DFT results

We ran r²SCAN+rVV10 shifted to the HSE06 gap on monoclinic NaSr<sub>2</sub>InCl<sub>8</sub> (No. 10) and found that its onset of direct absorption at 1 per μm is 4.97 eV, its computed onset above band gap is 0.13 eV, its onset of direct absorption at 10 per μm is 5.40 eV, its direct absorption at 589 nm is 0.00 per μm and its efficiency of an ideal solar cell 0.5 μm thick by direct absorption is 0.0 %.